First-principles data

| compound | case | theory | remark | result |
|---|---|---|---|---|
| the reaction Ru(CO)5* → Ru(CO)4* + CO* on Ru(0001) precovered with 10.1 H per nm² | 1.59 nm² cell | r2SCAN+rVV10//rev-vdW-DF2 | the same calculation in rev-vdW-DF2 missed its lab check on clean surfaces' barriers; the search may have missed a lower arrangement of the layer | transition-state energy referenced to the vapour-phase reactant -4.27 eV; transition-state energy relative to that on the clean surface, both referenced to the gas phase 0.96 eV |
| surface reaction CO(ad) → C(ad) + O(ad) on Mo(110) with coadsorbed carbon at 8.9 atoms/nm² | 1.12 nm² surface supercell | RPBE//rev-vdW-DF2 | the layer has a lower arrangement that the search missed; the surface itself rearranges; the layer rearranges into a higher form than its reference, and a lower one may exist; may include a further rebuilding of the surface; any barrier to entering the layer is left out | transition-state energy referenced to the vapour-phase reactant -0.91 eV |
| SiH3Cl(ads) → SiH3(ads) + Cl(ads) on hexagonal MoSi2(10-11) (Si termination) | - | RPBE//rev-vdW-DF2 | the saddle is mainly another motion than the bond's breaking; further bonds break past the saddle | transition-state energy referenced to the vapour-phase reactant 0.50 eV |
| dissociation of adsorbed BH2OC(CH3)(CHC(CH3)(O)) into acac* and BH2* on Rh(111) | acac: acetylacetonate | RPBE//rev-vdW-DF2 | - | transition-state energy referenced to the vapour-phase reactant 0.87 eV |
| H loss from adsorbed AlH(CH3)2 to give Al(CH3)2* and H* on the Al/Ni termination of NiAl(110) after preadsorption of 8.5 CO/nm² | 0.94 nm² surface supercell | RPBE//rev-vdW-DF2 | any barrier to entering the layer is left out | transition-state energy referenced to the vapour-phase reactant 0.71 eV |
| bond cleavage in TiI4* giving TiI3* + I* on Si-terminated C54-TiSi2(111) after preadsorption of 10.3 Cl atoms nm⁻² | 1.36 nm² surface supercell | rev-vdW-DF2 | this method missed its lab check on clean surfaces' barriers; the layer has a lower arrangement that the search missed; the surface itself rearranges; counts from the reactant's rearranged layer; the top may be too high, as its layer is in a higher form than the reactant's; may include a further rebuilding of the surface | transition-state energy referenced to the vapour-phase reactant 0.83 eV |
| decomposition of adsorbed SiCl3CH3 to adsorbed CH3 and adsorbed SiCl3 on the Cu(111) surface | - | RPBE//rev-vdW-DF2 | a lower path, on which other bonds change too, may exist; only an estimate, as no saddle converged; further bonds break past the saddle | transition-state energy referenced to the vapour-phase reactant 2.72 eV |
| SiH2F2* → SiH2F* + F* on Ir(111) | - | rev-vdW-DF2 | this method missed its lab check; it probably has a faster way to split; only an estimate, as no saddle converged; a reactant or product has no intact minimum | transition-state energy referenced to the vapour-phase reactant -0.10 eV |
| the reaction AlH3(N(CH3)3)* → AlH2(N(CH3)3)* + H* on Al-terminated θ-CuAl2(001) precovered with 8.2 Cl per nm² | 1.46 nm² cell | optB88-vdW//rev-vdW-DF2 | the same calculation in rev-vdW-DF2 missed its lab check on clean surfaces' barriers; the saddle has no imaginary mode on a rigid slab; the surface itself rearranges; the layer rearranges into a higher form than its reference, and a lower one may exist; any barrier to entering the layer is left out | transition-state energy referenced to the vapour-phase reactant -1.75 eV |
| reaction Al(CH3CH(CH2)CH3)3* → Al(CH3CH(CH2)CH3)2* + CH3CH(CH2)CH3* on Al-terminated Al3Ta(110) | - | RPBE//rev-vdW-DF2 | - | transition-state energy referenced to the vapour-phase reactant 0.52 eV |
| loss of one H atom from adsorbed C2H6 to the Al/Co-terminated CoAl(110) surface, leaving C2H5* and H* | - | RPBE//rev-vdW-DF2 | - | transition-state energy referenced to the vapour-phase reactant 1.02 eV |
| the reaction AlH2F* → AlH2* + F* on Al/Ir-terminated IrAl(110) | - | r2SCAN+rVV10//rev-vdW-DF2 | the same calculation in rev-vdW-DF2 missed its lab check; the saddle has no imaginary mode on a rigid slab | transition-state energy referenced to the vapour-phase reactant -2.49 eV |
| decomposition C2H6* → C2H5* + H* over Si-terminated IrSi(011), indexed with b < a < c | - | RPBE//rev-vdW-DF2 | - | transition-state energy referenced to the vapour-phase reactant 1.38 eV |